crystal & space group & case & functional & remark & binding energy of one added F atom [eV] \\
\hline
ordered Mg0.25Hg0.25Zn0.5Se & I-42m, no. 121 & point defect F_{i} & r²SCAN+rVV10 & may include the filling of a band & 1.96 \\
Mg2Cd3In6 & P-1 & interstitial F & DFT (r2SCAN) & for that concentration alone & 4.12 \\